Crystal & Space group & System & Theory & Remark & Result & expt. \\
\hline
Zn-Pt compound ZnPt & P2$_{1}$3 & - & DFT (PBEsol) & - & density of states within about 0.2 eV of the Fermi level 0.400 states/eV per atom & - \\
(100)-oriented Cs$_{2}$NF surface & Imm2 & film thickness 5.6 Å & DFT (r2SCAN) & - & density of states within about 0.2 eV of the Fermi level 1.166 states/eV per atom & - \\
(11$\bar{2}$0)-oriented CSi$_{3}$ surface & R3m & film thickness 8.5 Å & DFT (PBEsol) & - & density of states within about 0.2 eV of the Fermi level 0.288 states/eV per atom & - \\
hafnium nickel arsenide HfNi$_{4}$As$_{2}$ & P4$_{2}$/mnm & (001) surface plane, film thickness 3.8 Å & DFT (PBE) & - & density of states within about 0.2 eV of the Fermi level 1.046 states/eV per atom & - \\
hafnium molybdenum phosphide HfMoP$_{2}$ & Imm2 & - & DFT (PBEsol) & - & density of states within about 0.2 eV of the Fermi level 0.194 states/eV per atom; mean Fermi velocity 3.087 10⁵ m/s & - \\
Pd-Au-Sn compound PdAuSn$_{8}$ & C222 & (010) surface plane, film thickness 11.7 Å & WC & - & density of states within about 0.2 eV of the Fermi level 0.456 states/eV per atom & - \\
Pd$_{2}$GeSi & Pmn2$_{1}$ & - & DFT (PBE) & - & density of states within about 0.2 eV of the Fermi level 0.241 states/eV per atom & - \\
MoRu & P-6m2 & (11-20) surface, 5.5 Å film & DFT-LDA & - & density of states within about 0.2 eV of the Fermi level 1.149 states/eV per atom & - \\
tin antimonide SnSb & - & (001)-oriented film, thickness ≈ 9 Å, Ga substituted for the outermost Sn & DFT (PBEsol) & - & density of states within about 0.2 eV of the Fermi level 0.569 states/eV per atom & - \\
(001)-oriented MoPt2-type VPt$_{2}$ surface & - & film thickness 8.4 Å & DFT (PBE) & - & density of states within about 0.2 eV of the Fermi level 1.309 states/eV per atom & - \\
titanium sulfide TiS & - & (11$\bar{2}$0)-oriented film, ~11 Å thick & AM05 & - & density of states within about 0.2 eV of the Fermi level 0.806 states/eV per atom & - \\
(100)-oriented FeB-type TiSi surface & Pnma & film thickness 16.3 Å & DFT-LDA & - & density of states within about 0.2 eV of the Fermi level 0.543 states/eV per atom & - \\
Mn-Zn compound MnZn & Pm$\bar{3}$m & - & DFT-LDA & - & density of states within about 0.2 eV of the Fermi level 0.598 states/eV per atom; mean Fermi velocity 2.755 10⁵ m/s; spin polarisation near the Fermi level -62.41 %; largest spin moment on one atom 2.643 μB & Mn0.50Zn0.50 (alloy, β1, CsCl type, Pm-3m): ordered moment 3.4 μB (for Mn, canted, total Mn moment, neutron diffraction) \\
Fe2SeTe & P-6m2 & (11-20) surface, 5.8 Å film & DFT (PBEsol) & - & density of states within about 0.2 eV of the Fermi level 0.970 states/eV per atom; spin polarisation near the Fermi level -45.34 %; largest spin moment on one atom 1.621 μB & - \\
Rh & - & (110) film, about 8 Å thick, with Cu for the outermost Rh & DFT (PBEsol) & - & density of states within about 0.2 eV of the Fermi level 1.415 states/eV per atom & - \\
Mg & Fm-3m & (311) surface, 5.4 Å film & DFT (r2SCAN) & doubtful & density of states within about 0.2 eV of the Fermi level 0.680 states/eV per atom & - \\
Ru-Cu-Al compound RuCu$_{2}$Al$_{6}$ & P$\bar{3}$m1 & - & DFT (r2SCAN) & - & density of states within about 0.2 eV of the Fermi level 0.370 states/eV per atom & - \\
zirconium titanium silicide ZrTiSi$_{4}$ & C2/m & (110) surface plane, film thickness 3.5 Å & DFT (PBEsol) & - & density of states within about 0.2 eV of the Fermi level 0.875 states/eV per atom & - \\
Hf$_{2}$SiSn & P2$_{1}$/m & - & DFT (PBEsol) & - & density of states within about 0.2 eV of the Fermi level 0.386 states/eV per atom & - \\
In-Bi compound InBi & - & (100)-oriented film, thickness ≈ 12 Å, P substituted for the outermost Bi & DFT (PBE) & doubtful & density of states within about 0.2 eV of the Fermi level 0.271 states/eV per atom & - \\
(100)-oriented NbPSe surface & Immm & film thickness 6.9 Å & DFT (PBE) & - & density of states within about 0.2 eV of the Fermi level 0.606 states/eV per atom & - \\
(110)-oriented CrB-type ZrSi surface & - & film thickness 10.5 Å & DFT (PBE) & - & density of states within about 0.2 eV of the Fermi level 0.681 states/eV per atom & - \\
ZrTiN2 & P-6m2 & (11-20) surface, 4.6 Å film & DFT (r2SCAN) & - & density of states within about 0.2 eV of the Fermi level 0.699 states/eV per atom & - \\
Li-Ag compound LiAg$_{3}$ & I4/mmm & (100) surface plane, film thickness 6.0 Å & DFT (PBEsol) & doubtful & density of states within about 0.2 eV of the Fermi level 0.375 states/eV per atom & - \\
Ni-Fe compound NiFe & - & (110)-oriented film, ~9 Å thick ({100} of the parent cubic lattice), outermost Fe replaced by Mn & DFT (PBE) & - & density of states within about 0.2 eV of the Fermi level 0.879 states/eV per atom; spin polarisation near the Fermi level -33.97 %; largest spin moment on one atom 3.711 μB & - \\
CoNiCu & Imm2 & (100) surface, 6.1 Å film & DFT (PBE) & - & density of states within about 0.2 eV of the Fermi level 1.258 states/eV per atom; spin polarisation near the Fermi level -74.96 %; largest spin moment on one atom 1.869 μB & - \\
(001)-oriented C54 TiSi$_{2}$ surface & - & film thickness 4.2 Å & DFT (r2SCAN) & - & density of states within about 0.2 eV of the Fermi level 0.669 states/eV per atom & - \\
hafnium titanium silicide HfTiSi$_{4}$ & Amm2 & (010) surface plane, film thickness 3.6 Å & DFT (PBEsol) & - & density of states within about 0.2 eV of the Fermi level 0.970 states/eV per atom & - \\
In-Al-Bi compound InAlBi$_{2}$ & R$\bar{3}$m & - & rev-vdW-DF2 & - & density of states within about 0.2 eV of the Fermi level 0.606 states/eV per atom & - \\
L21 Co$_{2}$NiGe & - & - & DFT (PBEsol) & - & density of states within about 0.2 eV of the Fermi level 1.241 states/eV per atom; mean Fermi velocity 2.328 10⁵ m/s; spin polarisation near the Fermi level -56.66 %; elastic constant C11 214.9 GPa; elastic constant C12 219.3 GPa; elastic constant C44 143.5 GPa & - \\
Ga2InAsSb2 & I-4m2 & (100) surface, 5.5 Å film & DFT (PBEsol) & - & density of states within about 0.2 eV of the Fermi level 0.367 states/eV per atom & - \\
In-Au-Ni-Sn compound InAuNiSn & P3m1 & (11$\bar{2}$0) surface plane, film thickness 4.2 Å & vdW-DF2 & doubtful & density of states within about 0.2 eV of the Fermi level 0.540 states/eV per atom & - \\